gas-phase dissociative electron attachment e⁻ + BMe(OH)2 → BMe(OH) + OH⁻ / PBE0-D3(BJ)//ωB97X-D3(BJ) (remark: not checked against measurements) / thermochemical threshold at 0 K: 4.55 eV